DFT results

compound	space group	theory	net moment [μB per atom]
Ru8B7P	P-6m2	DFT (r2SCAN)	0.00
HgCd3Te4	P-43m	HSEsol	0.00